Simulation summary

| compound | case | method | remark | log10(R_W(110)/R_SiO2) for uptake at 150 °C | log10(R_W(110)/R_SiO2) for uptake at 250 °C |
|---|---|---|---|---|---|
| pristine W(110) compared to a-SiO2 with a surface OH density of 4.1 per nm² | initial uptake of tetrakis(dimethylamido)zirconium after the inhibitor bis(dimethylamino)dimethylsilane (100 Pa; a full layer wherever it stays), precursor at 10 Pa | transition-state theory on rev-vdW-DF2//r2SCAN+rVV10 (no better than guessing on published processes) | this method missed its lab check on sticking probabilities; first steps on ideal surfaces, not a film's selectivity; one patch of a glass that a learned potential made; the slab has a lower form; this approach missed its lab check on selectivity; uptake on SiO2 may be too high; uptake on W(110) may be too high | -10.3 | -8.7 |